We ran DFT (r2SCAN) on the (100) surface of triclinic Al3Sr3N5 (P-1) and found that its E_surf is 1.03 J/m^2.
We ran DFT (r2SCAN) on the (111) surface of tetragonal Co7Fe3 (P4/mmm) and found that its E_surf is 2.76 J/m^2.